First-principles data

Crystal; Symmetry; System; Theory; Volume [Å³ per atom]
C₂F₄; P2₁/c; under 3 GPa; r2SCAN+D3(BJ); 10.4